With r²SCAN, we obtain for BaRhGa3 (#74) a resistivity–mean free path product along the worst axis of 43.8 ×10⁻¹⁶ Ω m².
With r²SCAN, we obtain for Sc4GaCBi (#63) a resistivity–mean free path product along the worst axis of 222 ×10⁻¹⁶ Ω m².